Relaxed structures from a DFT study of these cases:
- Si on N's site with added H near the interface of Si3N4 on the polar faces of GaN
- Si on N's site near the interface of Si3N4 on the polar faces of GaN

They can include metastable forms and reference structures, such as a clean host or a free molecule. Learned potentials proposed many of the starting structures, and made any amorphous part.

A periodic cell (Ga75H22N145Si51), relaxed in r2SCAN:
293
Lattice="11.4786 0 0 -0.4415 11.4701 0 -0.2932 -0.2245 23.9293" pbc="T T T"
N 10.159 1.236 0.401
N 0.033 6.631 0.534
N 9.188 4.412 0.677
N 10.538 9.635 0.74
N 1.691 0.44 0.795
N 6.987 1.967 0.771
N 3.836 2.718 0.833
N 0.758 3.573 0.827
N 6.134 4.984 0.768
N 2.175 8.846 0.803
N 4.301 11.088 0.767
N 3.054 5.778 0.857
N 8.301 7.353 0.904
N 5.265 8.072 0.886
N 7.398 10.392 0.973
Ga 8.731 2.505 1.225
Ga 9.215 10.974 1.248
Ga 0.403 1.678 1.324
Ga 10.13 7.84 1.319
Ga 0.852 10.185 1.327
Ga 6.527 0.275 1.429
Ga 3.372 0.902 1.435
Ga 5.691 3.172 1.401
Ga 10.951 4.882 1.423
Ga 4.746 6.26 1.419
Ga 1.779 7.027 1.367
Ga 2.581 4.088 1.462
Ga 7.848 5.566 1.464
Ga 3.919 9.333 1.478
Ga 7 8.604 1.553
N 8.785 2.516 3.235
N 9.199 10.958 3.221
N 0.356 1.749 3.295
N 10.963 4.847 3.343
N 10.103 7.853 3.271
N 0.839 10.13 3.294
N 6.523 0.197 3.377
N 3.477 0.951 3.38
N 5.651 3.261 3.357
N 2.566 4.004 3.401
N 7.873 5.563 3.383
N 4.802 6.315 3.386
N 1.674 7.084 3.351
N 3.914 9.356 3.396
N 7.007 8.599 3.455
Ga 1.681 0.458 3.941
Ga 10.087 1.25 3.932
Ga 7.007 1.994 3.942
Ga 10.533 9.672 3.862
Ga 3.897 2.734 4.019
Ga 0.796 3.513 3.985
Ga 9.204 4.269 3.972
Ga 6.097 5.031 4.015
Ga 3.008 5.808 3.99
Ga -0.078 6.626 4.042
Ga 8.376 7.345 4.037
Ga 2.12 8.857 3.993
Ga 7.446 10.423 3.962
Ga 4.337 11.152 4.038
Ga 5.232 8.079 4.059
N 10.539 9.731 5.765
N 1.695 0.482 5.911
N 10.087 1.257 5.891
N 6.995 1.971 5.91
N 0.796 3.513 5.935
N 9.199 4.262 5.915
N 2.124 8.863 5.945
N 7.435 10.398 5.912
N 3.892 2.738 5.97
N 6.101 5.025 5.952
N 2.99 5.808 5.956
N -0.122 6.62 6.003
N 8.389 7.35 5.987
N 5.23 8.083 5.996
N 4.33 11.142 5.982
Ga 0.81 10.171 6.497
Ga 9.201 10.943 6.46
Ga 6.55 0.188 6.573
Ga 3.443 0.955 6.607
Ga 0.371 1.729 6.597
Ga 8.748 2.482 6.566
Ga 5.667 3.228 6.583
Ga 2.56 4.015 6.594
Ga 10.955 4.784 6.586
Ga 7.881 5.54 6.556
Ga 4.763 6.284 6.595
Ga 1.664 7.085 6.611
Ga 7.025 8.599 6.576
Ga 3.885 9.352 6.606
Ga 10.124 8.033 6.721
N 9.261 10.86 8.426
N 6.552 0.118 8.532
N 8.74 2.396 8.518
N 5.639 3.161 8.534
N 10.967 4.631 8.524
N 7.814 5.408 8.478
N 4.735 6.246 8.541
N 7.093 8.515 8.516
N 0.704 10.127 8.499
N 3.426 0.904 8.568
N 0.387 1.66 8.577
N 2.557 3.986 8.555
N 1.561 7.061 8.557
N 3.857 9.299 8.553
Si 10.478 9.587 8.71
Ga 9.176 4.191 9.12
Ga 6.073 4.951 9.143
Ga -0.308 6.489 9.118
Ga 8.503 7.127 9.086
Ga 5.265 8.024 9.111
Ga 7.469 10.318 9.144
Ga 10.088 1.16 9.178
Ga 6.978 1.907 9.182
Ga 3.871 2.702 9.198
Ga 0.827 3.437 9.236
Ga 2.932 5.787 9.195
Ga 2.055 8.822 9.22
Ga 4.316 11.087 9.17
Ga 1.685 0.384 9.283
N 10.344 9.31 10.433
H -0.242 9.665 10.768
N 8.267 7.256 11.016
N 5.256 7.994 11.043
N 10.045 1.141 11.116
N 9.194 4.261 11.058
N 6.117 4.93 11.097
N 2.993 5.772 11.146
N -0.015 6.497 11.064
N 7.37 10.361 11.097
N 4.278 11.062 11.117
N 6.984 1.918 11.155
N 3.884 2.729 11.155
N 0.828 3.431 11.244
N 2.159 8.826 11.194
N 1.739 0.367 11.272
Ga 10.051 7.702 11.468
Ga 6.466 0.126 11.743
Ga 8.772 2.481 11.727
Ga 10.97 4.758 11.653
Ga 7.842 5.529 11.711
Ga 4.794 6.215 11.688
Ga 7.003 8.548 11.651
Ga 3.968 9.231 11.711
Ga 3.5 0.951 11.838
Ga 5.654 3.177 11.758
Ga 1.682 7.042 11.808
Ga 0.334 1.605 11.853
Ga 2.591 4.015 11.913
Ga 9.067 10.881 11.866
Ga 1.173 10.113 12.331
H 0.169 1.486 13.399
Ga 10.515 9.767 13.357
H 3.781 1.172 13.454
N 10.062 7.857 13.53
N 6.04 0.055 13.582
N 8.891 2.982 13.57
N 10.827 5.205 13.594
N 8.149 5.811 13.625
N 5.059 6.075 13.585
N 7.014 8.282 13.558
N 4.17 8.613 13.73
N 5.531 3.156 13.822
N 2.939 4.287 13.794
N 1.446 7.22 13.754
H 0.009 4.54 14.036
N 8.848 0.201 14.118
H 6.507 3.369 14.056
Si 9.172 4.584 14.09
Si 8.412 7.446 14.106
H 4.366 9.567 14.074
Si 5.562 7.572 14.182
N 2.033 9.913 14.173
Si 4.555 4.647 14.338
Si -0.141 6.82 14.25
H 0.449 2.659 14.432
Si 2.547 8.317 14.543
H 9.166 11.153 14.54
Si 5.453 1.38 14.575
Si 6.849 11.307 14.714
Si 8.706 1.822 14.816
N 0.564 3.382 15.149
Si 2.187 3.9 15.265
Si 1.124 10.616 15.334
N 7.086 1.509 15.366
N 1.544 0.824 15.53
N 10.807 10.548 15.543
N 3.398 2.74 15.847
N 9.221 4.312 15.756
N 8.52 7.931 15.8
N 10.084 1.836 15.923
N 5.754 7.632 15.904
N 6.543 10.199 15.942
N 4.604 0.442 15.961
N -0.377 6.792 15.989
N 4.711 4.841 16.076
Si -0.108 0.774 16.198
Si 10.637 3.443 16.183
N 2.874 7.972 16.225
Si 3.027 1.2 16.334
H 9.049 5.084 16.388
N 1.957 5.25 16.389
Si 7.064 8.625 16.418
Si 9.812 7.578 16.875
Si 4.452 7.899 16.933
H 6.381 2.046 17.044
Si 4.555 3.36 16.997
N 1.357 10.028 16.967
Si 5.244 10.865 16.952
Si 0.511 5.748 17.149
Si 3.456 5.409 17.194
Si -0.32 10.151 17.252
N 11.091 4.215 17.611
Si 2.566 9.119 17.648
N 4.285 9.543 17.573
N 5.693 2.366 17.742
H 6.821 6.024 17.825
N -0.181 0.264 17.903
N 10.317 8.903 17.905
N 2.55 1.391 17.953
N 9.4 6.427 18.06
N 4.117 6.674 18.123
N 7.118 8.765 18.137
N 6.863 0.124 18.181
N 3.496 4.019 18.196
H 2.011 0.645 18.364
H 8.794 2.132 18.555
N 0.618 6.749 18.579
Si 7.934 5.978 18.784
Si 7.381 10.36 18.872
Si 2.672 2.761 18.952
N 9.667 2.194 19.077
Si 10.078 3.88 19.05
Si 5.933 1.28 19.157
N 8.369 4.416 19.334
Si 10.374 0.669 19.369
Si 10.574 6.509 19.352
N 2.136 8.822 19.361
N 8.993 10.662 19.478
Si 10.122 9.292 19.616
Si 6.517 8.122 19.71
Si 4.298 6.265 19.841
N 4.98 -0.058 19.944
N 1.291 3.037 19.966
Si 1.614 7.255 19.956
N 3.807 2.316 20.135
N 10.934 4.982 20.069
N 5.443 4.893 20.176
N 7.512 6.855 20.232
N 2.575 5.852 20.279
N 9.908 7.769 20.291
N 4.914 7.918 20.28
N 6.648 9.752 20.304
N 6.41 2.469 20.382
Si 7.126 4.034 20.441
N 2.148 0.317 20.505
Si 1.128 4.656 20.619
N -0.016 9.89 20.561
Si 1.732 10.06 20.584
Si 3.78 0.749 20.791
Si 4.908 3.363 20.77
Si 4.791 9.736 20.799
Si 1.133 1.599 21.047
N 10.993 0.937 21.095
H -0.381 10.706 21.072
Si 8.707 7.373 21.455
H 0.163 8.231 21.512
N 0.706 7.369 21.561
N 3.148 9.875 21.674
Si 7.271 10.1 21.903
N 8.366 0.292 22.111
N 7.37 4.307 22.175
N 0.776 4.835 22.321
N 8.222 8.753 22.296
N 4.524 3.64 22.422
N 9.554 6.033 22.351
N 5.54 10.155 22.392
H 7.565 0.831 22.462
N 4.082 0.942 22.467
Si 9.805 1.265 22.468
N 1.675 2.304 22.529
N 10.125 3.041 22.496
H 5.503 6.123 22.565
Si -0.16 6.241 22.651
Si 8.975 4.403 22.833
Si 3.429 2.408 23.044
Si 0.381 3.356 23.037
Si 5.793 4.726 22.95
Si 4.057 10.83 22.951
H 10.168 9.382 23.648
H 1.955 8.594 23.712
H 7.942 7.27 23.822
H 5.011 7.891 23.795
H 6.871 10.044 23.927

A periodic cell (Ga75H22N145Si51, charge +3, net moment 1 μB), relaxed in r2SCAN:
293
Lattice="11.4786 0 0 -0.4415 11.4701 0 -0.2932 -0.2245 23.9293" pbc="T T T"
H 7.197 10.278 0.009
N 10.153 1.218 0.415
N 0.023 6.615 0.541
N 9.182 4.393 0.677
N 1.678 0.417 0.831
N 6.982 1.956 0.783
N 3.829 2.701 0.833
N 0.752 3.553 0.829
N 6.125 4.971 0.763
N 2.158 8.839 0.816
N 10.527 9.618 0.763
N 4.294 11.08 0.77
N 3.045 5.761 0.869
N 8.292 7.338 0.913
N 5.253 8.064 0.88
N 7.401 10.386 0.994
Ga 8.729 2.486 1.212
Ga 0.392 1.665 1.326
Ga 1.772 7.015 1.35
Ga 10.121 7.82 1.316
Ga 0.831 10.165 1.349
Ga 9.216 10.958 1.269
Ga 6.517 0.263 1.42
Ga 3.366 0.888 1.432
Ga 5.681 3.16 1.388
Ga 10.945 4.861 1.407
Ga 7.839 5.544 1.446
Ga 4.743 6.248 1.396
Ga 2.573 4.067 1.45
Ga 6.986 8.595 1.536
Ga 3.907 9.325 1.466
N 8.781 2.488 3.243
N 0.344 1.726 3.313
N 10.957 4.818 3.338
N 10.089 7.822 3.292
N 0.8 10.104 3.341
N 9.202 10.92 3.268
N 6.514 0.183 3.379
N 3.461 0.931 3.39
N 5.639 3.242 3.356
N 2.558 3.982 3.4
N 7.863 5.532 3.376
N 4.8 6.3 3.376
N 1.675 7.071 3.35
N 3.896 9.348 3.393
N 6.987 8.588 3.451
Ga 1.668 0.437 3.938
Ga 10.078 1.225 3.937
Ga 6.999 1.979 3.921
Ga 9.198 4.243 3.948
Ga 10.511 9.623 3.904
Ga 3.889 2.714 4.004
Ga 0.793 3.489 3.968
Ga 6.085 5.009 3.99
Ga 3.011 5.785 3.952
Ga -0.07 6.588 3.993
Ga 8.338 7.316 3.985
Ga 5.208 8.065 4.029
Ga 2.112 8.845 3.981
Ga 7.431 10.412 3.95
Ga 4.328 11.14 4.026
N 1.671 0.437 5.934
N 10.081 1.211 5.917
N 6.993 1.965 5.908
N 0.796 3.486 5.938
N 9.201 4.245 5.914
N 6.096 5.008 5.944
N 3.002 5.784 5.934
N 2.114 8.856 5.949
N 10.503 9.619 5.895
N 7.422 10.395 5.916
N 3.885 2.717 5.968
N -0.09 6.571 5.983
N 8.328 7.323 5.964
N 5.2 8.077 5.978
N 4.324 11.138 5.983
Ga 8.744 2.463 6.549
Ga 10.961 4.752 6.543
Ga 7.865 5.51 6.511
Ga 6.972 8.614 6.518
Ga 0.794 10.133 6.515
Ga 9.178 10.907 6.479
Ga 6.538 0.193 6.56
Ga 3.429 0.94 6.592
Ga 0.365 1.707 6.58
Ga 5.658 3.214 6.559
Ga 2.564 4 6.568
Ga 4.768 6.275 6.562
Ga 1.709 7.07 6.553
Ga 10.077 7.863 6.572
Ga 3.873 9.359 6.585
N 6.547 0.161 8.535
N 8.758 2.432 8.517
N 5.654 3.193 8.522
N 2.563 3.995 8.542
N 10.975 4.74 8.512
N 7.876 5.504 8.462
N 4.78 6.262 8.523
N 1.717 7.086 8.519
N 6.967 8.614 8.481
N 3.833 9.345 8.544
N 0.637 10.071 8.542
N 9.252 10.802 8.463
N 3.407 0.91 8.566
N 0.374 1.681 8.575
Si 10.454 9.613 8.907
Ga 9.194 4.236 9.113
Ga 6.098 4.968 9.132
Ga 0.053 6.448 9.117
Ga 8.184 7.279 9.061
Ga 5.182 8.061 9.107
Ga 10.088 1.179 9.174
Ga 6.983 1.943 9.177
Ga 3.881 2.712 9.187
Ga 0.843 3.452 9.227
Ga 3.027 5.763 9.187
Ga 2.083 8.857 9.235
Ga 7.425 10.373 9.169
Ga 4.315 11.12 9.171
Ga 1.671 0.4 9.272
N 10.303 9.453 10.63
H -0.265 9.78 10.949
N 9.209 4.291 11.038
N -0.03 6.565 11.011
N 8.31 7.303 10.954
N 5.257 8.018 11.038
N 10.065 1.166 11.113
N 6.996 1.943 11.146
N 3.897 2.753 11.141
N 6.138 4.958 11.082
N 3.004 5.795 11.135
N 7.408 10.385 11.134
N 4.29 11.082 11.114
N 0.838 3.475 11.224
N 2.15 8.858 11.207
N 1.729 0.389 11.251
Ga 10.059 7.753 11.535
Ga 10.974 4.789 11.64
Ga 8.776 2.507 11.709
Ga 7.862 5.554 11.69
Ga 4.807 6.232 11.695
Ga 6.997 8.576 11.662
Ga 3.984 9.262 11.736
Ga 6.474 0.16 11.755
Ga 3.512 0.982 11.84
Ga 5.665 3.198 11.763
Ga 1.707 7.063 11.816
Ga 0.348 1.656 11.85
Ga 2.611 4.034 11.921
Ga 9.124 10.926 11.862
Ga 1.238 10.199 12.319
H 3.649 1.136 13.426
H 0.201 1.506 13.388
N 8.916 2.988 13.543
N 10.075 7.892 13.54
N 7.023 8.284 13.544
N 6.044 0.095 13.585
N 10.843 5.222 13.564
N 8.181 5.831 13.584
N 5.069 6.091 13.581
Ga 10.539 9.825 13.595
N 1.446 7.208 13.736
N 4.161 8.641 13.731
N 5.548 3.166 13.829
N 2.952 4.307 13.787
H 0.028 4.553 14.01
N 8.877 0.164 14.075
H 6.524 3.39 14.054
Si 9.188 4.591 14.072
Si 8.413 7.451 14.123
H 4.355 9.585 14.105
N 1.941 9.88 14.14
Si 5.562 7.587 14.188
Si 4.564 4.663 14.35
Si -0.133 6.815 14.268
H 0.465 2.669 14.421
Si 2.541 8.297 14.544
Si 5.514 1.413 14.625
H 9.14 11.164 14.637
Si 6.86 11.301 14.705
Si 8.742 1.825 14.789
N 0.571 3.404 15.124
Si 2.196 3.915 15.262
N 7.145 1.508 15.364
Si 1.151 10.63 15.369
N 1.557 0.83 15.529
N 10.822 10.541 15.543
N 9.232 4.316 15.73
N 3.413 2.754 15.832
N 8.526 7.939 15.799
N 10.111 1.833 15.887
N 5.761 7.644 15.897
N 6.557 10.203 15.933
N 4.626 0.456 15.953
N -0.374 6.793 15.986
N 4.717 4.856 16.078
Si -0.088 0.786 16.218
Si 10.65 3.449 16.171
N 2.876 7.984 16.21
Si 3.047 1.22 16.335
H 9.039 5.069 16.38
N 1.96 5.262 16.38
Si 7.069 8.629 16.432
Si 9.814 7.572 16.888
Si 4.457 7.901 16.932
Si 4.565 3.372 17.003
N 1.369 10.025 16.972
Si 5.259 10.869 16.965
H 6.419 2.076 17.079
Si 3.453 5.415 17.2
Si 0.515 5.742 17.16
Si -0.309 10.145 17.278
N -0.385 4.21 17.602
N 4.289 9.546 17.561
N 5.697 2.373 17.745
Si 2.576 9.116 17.671
H 6.822 6.02 17.819
N -0.176 0.261 17.897
N 2.556 1.398 17.943
N 10.318 8.898 17.907
N 9.4 6.416 18.057
N 4.109 6.685 18.12
N 7.118 8.766 18.139
N 6.862 0.126 18.181
N 3.493 4.021 18.19
H 2.063 0.634 18.379
H 8.772 2.126 18.589
N 0.616 6.748 18.577
Si 7.931 5.969 18.785
Si 7.38 10.36 18.882
Si 2.678 2.761 18.956
N 9.672 2.188 19.06
Si 10.076 3.873 19.051
Si 5.921 1.277 19.169
N 8.369 4.407 19.33
Si 10.37 0.665 19.379
Si 10.573 6.499 19.358
N 2.135 8.817 19.364
N 8.996 10.658 19.472
Si 10.117 9.284 19.63
Si 6.517 8.116 19.717
Si 4.298 6.26 19.848
N 4.979 -0.074 19.943
N 1.301 3.03 19.97
Si 1.612 7.248 19.964
N 3.827 2.299 20.115
N 10.939 4.971 20.065
N 5.441 4.886 20.174
N 7.511 6.846 20.23
N 2.575 5.846 20.276
N 9.902 7.759 20.291
N 4.913 7.913 20.279
N 6.651 9.744 20.309
N 6.416 2.46 20.388
Si 7.127 4.027 20.441
N 2.148 0.31 20.494
Si 1.132 4.647 20.623
N -0.018 9.883 20.562
Si 1.73 10.054 20.591
Si 3.78 0.736 20.789
Si 4.911 3.354 20.771
Si 4.789 9.724 20.805
Si 1.134 1.589 21.046
N 10.993 0.929 21.093
H -0.382 10.7 21.073
Si 8.702 7.362 21.46
H 0.157 8.22 21.515
N 0.701 7.358 21.562
N 3.144 9.866 21.679
Si 7.268 10.087 21.911
N 8.365 0.279 22.112
N 7.366 4.301 22.174
N 0.774 4.822 22.325
N 8.219 8.739 22.307
H 7.557 0.831 22.424
N 4.515 3.631 22.42
N 9.55 6.019 22.353
N 5.538 10.142 22.399
N 4.079 0.932 22.465
Si 9.8 1.25 22.467
N 1.67 2.286 22.533
N 10.12 3.023 22.5
H 5.494 6.119 22.566
Si -0.165 6.226 22.648
Si 8.97 4.388 22.828
Si 5.786 4.72 22.941
Si 3.425 2.396 23.041
Si 0.376 3.34 23.034
Si 4.054 10.821 22.95
H 1.924 8.605 23.723
H 10.159 9.371 23.67
H 7.94 7.259 23.83
H 4.998 7.889 23.788

A periodic cell (Ga75H22N145Si51, charge +3, net moment 1 μB), relaxed in r2SCAN:
293
Lattice="11.4786 0 0 -0.4415 11.4701 0 -0.2932 -0.2245 23.9293" pbc="T T T"
H 7.228 10.252 0.004
N 10.161 1.208 0.415
N 0.029 6.601 0.524
N 9.183 4.379 0.672
N 6.995 1.939 0.783
N 3.84 2.691 0.824
N 0.761 3.546 0.822
N 6.132 4.954 0.756
N 3.068 5.738 0.842
N 10.548 9.606 0.8
N 4.308 11.072 0.76
N 1.684 0.395 0.941
N 8.294 7.32 0.903
N 5.275 8.046 0.867
N 2.165 8.832 0.854
N 7.415 10.371 0.99
Ga 8.737 2.474 1.225
Ga 0.386 1.671 1.326
Ga 1.786 6.979 1.317
Ga 10.123 7.79 1.293
Ga 9.222 10.952 1.268
Ga 6.537 0.247 1.424
Ga 3.404 0.884 1.426
Ga 5.695 3.145 1.386
Ga 2.585 4.053 1.447
Ga 10.945 4.845 1.401
Ga 7.843 5.525 1.444
Ga 4.758 6.233 1.392
Ga 3.945 9.314 1.444
Ga 0.84 10.141 1.413
Ga 7.004 8.583 1.541
N 0.34 1.733 3.309
N 8.804 2.459 3.254
N 10.969 4.795 3.326
N 1.696 7.018 3.311
N 10.098 7.774 3.263
N 9.213 10.908 3.266
N 6.545 0.162 3.386
N 3.513 0.922 3.381
N 5.666 3.223 3.353
N 2.58 3.956 3.394
N 7.878 5.501 3.367
N 4.823 6.283 3.369
N 3.955 9.333 3.369
N 7.024 8.577 3.452
N 0.811 10.074 3.502
Ga 1.71 0.506 3.866
Ga 7.022 1.96 3.939
Ga 2.219 8.745 3.913
Ga 10.43 9.556 3.883
Ga 10.095 1.199 3.973
Ga 3.924 2.706 4.014
Ga 0.808 3.488 3.978
Ga 9.215 4.218 3.958
Ga 6.106 4.988 3.996
Ga 3.041 5.752 3.956
Ga -0.051 6.557 3.983
Ga 8.351 7.275 3.99
Ga 5.257 8.041 4.036
Ga 7.456 10.396 3.989
Ga 4.366 11.125 4.037
Ga 0.815 10.073 5.817
N 1.711 0.435 5.904
N 7.027 1.94 5.921
N 0.831 3.457 5.938
N 9.229 4.211 5.914
N 6.114 4.983 5.942
N 3.036 5.764 5.929
N -0.048 6.522 5.941
N 8.341 7.277 5.94
N 2.194 8.795 5.895
N 10.484 9.516 5.912
N 10.123 1.157 5.952
N 3.915 2.695 5.97
N 5.248 8.062 5.979
N 7.489 10.376 5.957
N 4.368 11.121 5.989
Ga 7.884 5.475 6.529
Ga 7.027 8.586 6.547
Ga 6.591 0.168 6.593
Ga 3.472 0.919 6.605
Ga 0.4 1.688 6.608
Ga 8.782 2.432 6.571
Ga 5.69 3.195 6.576
Ga 2.596 3.982 6.577
Ga 10.99 4.719 6.558
Ga 4.8 6.262 6.572
Ga 1.725 7.036 6.553
Ga 3.925 9.341 6.591
Ga 9.253 10.854 6.589
Ga 10.09 7.731 6.651
H 0.888 10.374 7.819
N 8.798 2.422 8.531
N 5.699 3.194 8.532
N 2.604 4.002 8.54
N 11.002 4.736 8.511
N 7.881 5.478 8.468
N 4.798 6.273 8.524
N 1.684 7.091 8.5
N 7.083 8.592 8.5
N 3.916 9.337 8.537
N 6.618 0.139 8.564
N 3.488 0.939 8.572
N 0.432 1.713 8.594
N 9.378 10.825 8.6
N 0.809 10.199 8.814
Ga -0.115 6.577 9.031
Ga 8.412 7.259 9.005
Ga 9.219 4.235 9.108
Ga 6.129 4.982 9.136
Ga 5.284 8.055 9.113
Ga 10.145 1.217 9.226
Ga 7.026 1.94 9.195
Ga 3.936 2.741 9.202
Ga 0.866 3.511 9.227
Ga 3.02 5.785 9.17
Ga 2.196 8.803 9.234
Si 10.613 9.712 9.227
Ga 7.519 10.356 9.216
Ga 4.373 11.119 9.184
Ga 1.78 0.559 9.371
N 8.397 7.361 10.942
N 9.222 4.301 11.036
N -0.034 6.603 10.973
N 5.291 8.051 11.047
N 10.677 9.641 10.972
N 6.166 4.99 11.085
N 3.031 5.801 11.112
N 4.33 11.096 11.126
N 10.115 1.212 11.163
N 7.022 1.953 11.158
N 3.925 2.759 11.159
N 0.859 3.524 11.224
N 2.204 8.82 11.175
N 7.525 10.401 11.186
N 1.77 0.469 11.32
Ga 10.978 4.842 11.608
Ga 10.135 7.857 11.561
Ga 8.794 2.526 11.733
Ga 7.904 5.605 11.656
Ga 4.827 6.258 11.68
Ga 7.047 8.588 11.654
Ga 3.991 9.285 11.747
Ga 6.543 0.157 11.766
Ga 5.7 3.228 11.769
Ga 1.703 7.033 11.774
Ga 3.565 0.986 11.882
Ga 0.374 1.74 11.898
Ga 2.631 4.054 11.911
Ga 0.991 10.127 11.892
Ga 9.293 10.936 11.901
H 0.215 1.571 13.427
H 3.791 1.208 13.492
N 10.802 5.223 13.548
N 6.988 8.302 13.546
N 6.036 0.094 13.576
N 8.877 3.004 13.568
N 8.143 5.844 13.574
N 5.008 6.143 13.578
N 10.054 7.894 13.583
N 1.42 7.122 13.7
N 4.056 8.72 13.732
N 5.535 3.209 13.813
N 2.936 4.308 13.783
Ga 10.37 9.825 13.832
H -0.01 4.552 13.983
N 1.483 9.775 13.973
N 8.84 0.204 14.145
H 6.504 3.414 14.078
Si 9.153 4.609 14.066
Si 8.37 7.45 14.128
H 4.26 9.655 14.128
Si 5.498 7.643 14.174
Si 4.543 4.692 14.336
Si -0.163 6.796 14.262
H 0.423 2.687 14.43
Si 2.401 8.314 14.478
Si 5.427 1.418 14.57
Si 7.26 -0.132 14.729
Si 8.677 1.86 14.825
H 9.087 11.248 14.757
N 0.537 3.423 15.134
Si 2.169 3.923 15.251
Si 1.029 10.646 15.317
N 7.061 1.541 15.37
N 1.496 0.843 15.523
N 10.718 10.598 15.637
N 9.202 4.361 15.731
N 3.376 2.746 15.823
N 8.493 7.956 15.804
N 4.561 0.427 15.925
N 10.055 1.874 15.936
N 5.708 7.671 15.881
N 6.513 10.215 15.935
N -0.393 6.806 15.988
N 4.692 4.852 16.07
Si 10.613 3.486 16.172
N 2.809 8.049 16.154
Si -0.139 0.834 16.271
Si 2.999 1.21 16.324
H 9.013 5.118 16.376
N 1.939 5.275 16.372
Si 7.027 8.643 16.427
Si 9.794 7.593 16.89
Si 4.388 7.923 16.893
N 1.328 10.056 16.927
H 6.364 2.053 17.048
Si 4.532 3.363 16.985
Si 5.212 10.873 16.956
Si 3.43 5.409 17.189
Si 0.496 5.757 17.155
Si -0.33 10.185 17.324
N 11.069 4.229 17.607
Si 2.527 9.144 17.639
N 4.242 9.553 17.557
N 5.652 2.353 17.728
H 6.796 6.041 17.817
N 2.528 1.398 17.938
N 10.306 8.916 17.924
N -0.178 0.301 17.953
N 9.377 6.438 18.057
N 4.052 6.706 18.089
N 7.092 8.774 18.134
N 6.833 0.126 18.174
N 3.47 4.02 18.181
H 2.029 0.642 18.38
H 8.74 2.142 18.625
N 0.592 6.758 18.574
Si 7.908 5.986 18.78
Si 2.654 2.763 18.948
Si 7.356 10.367 18.874
N 9.641 2.204 19.095
Si 10.053 3.886 19.052
Si 5.898 1.28 19.154
N 8.348 4.423 19.32
N 2.093 8.839 19.342
Si 10.342 0.682 19.408
Si 10.551 6.511 19.354
N 8.97 10.67 19.481
Si 10.093 9.294 19.645
Si 6.495 8.123 19.706
Si 4.27 6.274 19.821
N 4.958 -0.07 19.937
Si 1.59 7.261 19.948
N 1.278 3.033 19.968
N 3.797 2.306 20.117
N 10.918 4.984 20.067
N 5.417 4.899 20.155
N 7.489 6.856 20.23
N 2.553 5.857 20.262
N 9.883 7.764 20.298
N 4.887 7.92 20.258
N 6.632 9.749 20.304
N 6.392 2.471 20.367
Si 7.108 4.034 20.427
N 2.129 0.313 20.492
Si 1.114 4.655 20.611
N -0.041 9.888 20.582
Si 1.708 10.059 20.588
Si 3.762 0.74 20.782
Si 4.888 3.367 20.752
Si 4.771 9.728 20.792
Si 1.12 1.593 21.043
N 10.979 0.93 21.108
H -0.401 10.707 21.092
Si 8.682 7.366 21.46
H 0.141 8.222 21.515
N 0.687 7.362 21.556
N 3.126 9.865 21.672
Si 7.253 10.09 21.903
N 8.352 0.283 22.12
N 7.357 4.295 22.163
N 0.767 4.819 22.315
N 8.204 8.745 22.309
H 7.546 0.831 22.445
N 4.508 3.632 22.408
N 9.535 6.019 22.353
N 5.524 10.138 22.39
N 4.067 0.929 22.459
Si 9.79 1.251 22.47
N 1.662 2.275 22.537
N 10.115 3.022 22.503
H 5.492 6.113 22.565
Si -0.177 6.222 22.631
Si 8.962 4.384 22.822
Si 5.782 4.712 22.934
Si 4.048 10.818 22.938
Si 3.425 2.397 23.031
Si 0.373 3.339 23.028
H 10.236 9.384 23.704
H 7.929 7.237 23.821
H 5.034 7.865 23.776
H 1.897 8.638 23.758
